First-principles data

When NbCsS₂ (P6̄m2) is calculated with RPA@r2SCAN, the formation energy is -1.35 eV/atom.
When IrFeYSi₂ (I4̄m2) is calculated with DFT (PBEsol), the bulk modulus is 172 GPa.
We ran rVV10 on C₁₀H₈As₃O₆V (C2) and found that its mean electron effective mass is 1.28 m_e.
We ran DFT (r2SCAN) on KGe6 (Cmcm) and found that its formation energy is -0.03 eV/atom.
When BaSrGa6AlIn (Imm2) (+1% biaxial strain in the (010) plane) is calculated with DFT (r2SCAN), the lattice constant a is 6.524 Å, the lattice constant b is 6.409 Å, the lattice constant c is 22.16 Å, the density is 5.628 g/cm³, the mean distance to the nearest neighbour is 2.813 Å and the shortest distance from In to its first shell of neighbours is 2.696 Å.
When CdLiKSe₂ (C2/m) is calculated with SevenNet-0 (machine-learned potential), the volume is 28.9 Å³/atom.
When ordered Sn₀.₅Ge₀.₁₂₅Si₀.₃₇₅ (P3m1) is calculated with GFN1-xTB (tight binding), the volume is 27.0 Å³/atom.
We ran PBEsol+DMFT on Cr₂Ti₂N₃ (I4/mmm) (+6.75% shear, axes [110] and [001]) and found that its largest lasting moment of a d shell in the paramagnet is 1.178 μB, its largest instantaneous moment of a d shell is 2.271 μB and its mass enhancement of the quasiparticles is 2.276.